Simulation summary

MnGe2Cl6 (space group No. 12); HSE; calculated energy gap: 3.87 eV
Cs2NaAsO4 (space group No. 11); r²SCAN; B0: 36 GPa
SrCaGe3 (space group No. 63); r²SCAN; reflectivity for light of wavelength 450 nm: 40 %; reflectivity for light of wavelength 550 nm: 43 %; reflectivity for light of wavelength 633 nm: 44 %; reflectivity for light of wavelength 650 nm: 43 %
C7H3BrFNO3 (space group No. 4); HSE; calculated energy gap: 3.55 eV